## Pb2SeTe (space group R3m, rhombohedral)
HSE06 results
mean atomic volume: 42.2 Å³/atom